Within GGA-PBEsol, monoclinic ordered Hf0.5Zr0.25Ti0.25O2 (P2) (ε_[001] = -0.8%, uniaxial) is found to have an average volume per atom of 13.3 Å^3/atom. Within GGA-PBE, rhombohedral VCo2AlO6 (R3) (remark: doubtful) is found to have a mass density of 5.230 g cm⁻³, an average nearest-neighbour interatomic distance of 1.886 angstrom, a lattice constant a of 4.846 angstrom, a c lattice constant of 13.67 angstrom and a Co-site bond length averaged over the 6 nearest neighbours of 1.998 angstrom. Within GGA-PBE, hexagonal V6BiSb (P-6m2) (biaxial ε_∥ = +2%, (11-20) plane) is found to have a calculated band gap of 0.00 eV. tetragonal Ru4Pt2NiAl7 (P4mm) (ε_[110] = -0.8%, uniaxial) was studied in MACE-MPA-0 (machine-learned potential), where its average volume per atom equals 13.6 Å^3/atom.